First-principles data

When CdGa2SnO6 (C2/c) is calculated with r²SCAN, the lattice constant a is 10.79 Å, the lattice constant b is 9.237 Å and the lattice constant c is 5.974 Å.

When I replacing Te (ITe) in Zn$_3$S$_2$Te (No. 156) (1 out of 4) is calculated with r²SCAN, the lattice constant a is 4.017 Å, the lattice constant c is 9.865 Å, the mean distance from the doped site to its 4 nearest neighbours is 2.810 Å and the change in volume per atom is 2.453 %.

We ran r²SCAN on Sc$_5$GaN$_6$ (No. 47) and found that its lattice constant a is 3.151 Å, its lattice constant b is 4.486 Å and its lattice constant c is 9.406 Å.

We ran r²SCAN on Pb substituting for In (site 2 of 2) in Sc12ZnIn3 (P4/mmm) (1 in 6) and found that its lattice constant a is 4.502 Å, its lattice constant c is 17.94 Å, its mean distance from the doped site to its 12 nearest neighbours is 3.216 Å and its change in volume per atom is 0.230 %.

When GeS$_2$ (No. 122) is calculated with r²SCAN, the lattice constant a is 5.656 Å and the lattice constant c is 9.035 Å. When GeS2 (I-42d) is measured, a = 5.48, c = 9.14 Å (II).

We ran HSE06 on Co replacing Hf (CoHf) in HfO$_2$ (No. 137) (with 6.25% cobalt) and found that its lattice constant a is 3.573 Å, its lattice constant c is 5.236 Å, its mean distance from the doped site to its 4 nearest neighbours is 1.802 Å and its change in volume per atom is 0.806 %.

When Ag replacing Au (AgAu) (next to 2 Au, 3 In and 4 Sb) in Au$_4$In$_3$Sb (No. 25) (1 out of 16) is calculated with r²SCAN, the lattice constant a is 3.911 Å, the lattice constant b is 4.136 Å, the lattice constant c is 10.67 Å, the mean distance from the doped site to its 9 nearest neighbours is 2.976 Å and the change in volume per atom is 0.123 %.

When Pb$_7$Se$_6$Te (No. 12) is calculated with HSE06, the lattice constant a is 13.91 Å, the lattice constant b is 6.233 Å, the lattice constant c is 9.834 Å, the density is 8.075 g/cm³, the mean distance to the nearest neighbour is 3.065 Å and the β of the conventional cell is 98.13 °.

When GdCo$_2$B$_2$C (No. 139) is calculated with GGA-PBEsol, the lattice constant a is 3.523 Å, the lattice constant c is 10.18 Å, the density is 8.118 g/cm³, the mean distance to the nearest neighbour is 1.850 Å and the shortest distance between two atoms is 1.507 Å. In the lab, it shows a = 3.548 Å (LuNi2B2C type).

When Cd replacing Bi (CdBi) in pyroxene-type BiGaO$_3$ (1 out of 8) is calculated with r²SCAN, the lattice constant a is 5.410 Å, the lattice constant b is 5.136 Å, the lattice constant c is 9.894 Å, the mean distance from the doped site to its 4 nearest neighbours is 2.280 Å and the change in volume per atom is -1.253 %.

When BaIrO$_3$ (No. 186) is calculated with r²SCAN, the lattice constant a is 5.779 Å, the lattice constant c is 5.094 Å, the density is 8.513 g/cm³, the mean distance to the nearest neighbour is 2.189 Å and the shortest distance between two atoms is 2.023 Å. As measured, BaIrO3 (5H, C2/m) has a density of 9.08 g/cm³ (crystallographic density).

We ran GGA-PBEsol on a (110) film of HfPd$_2$Sn (~9 Å thick) and found that its lattice constant a is 4.611 Å, its lattice constant b is 6.521 Å, its mean distance to the nearest neighbour is 2.746 Å and its height between the outermost atoms is 7.223 Å.

We ran r²SCAN on RhPd$_4$ (No. 12) and found that its lattice constant a is 4.767 Å, its lattice constant b is 2.752 Å, its lattice constant c is 11.29 Å, its density is 11.97 g/cm³, its mean distance to the nearest neighbour is 2.722 Å and its mean distance from Rh to its 12 nearest neighbours is 2.727 Å.

We ran r²SCAN on ordered CdS$_{0.6}$Se$_{0.4}$ (No. 71) and found that its lattice constant a is 3.917 Å, its lattice constant b is 5.555 Å and its lattice constant c is 19.62 Å.

We ran HSE06+D3 on VPO$_5$ (No. 129) and found that its lattice constant a is 6.154 Å, its lattice constant c is 4.354 Å, its density is 3.261 g/cm³, its mean distance to the nearest neighbour is 1.537 Å and its mean spacing of the layers is 4.354 Å.

We ran r²SCAN on Ca$_2$AgIn$_8$ (No. 123) and found that its lattice constant a is 4.804 Å and its lattice constant c is 12.07 Å.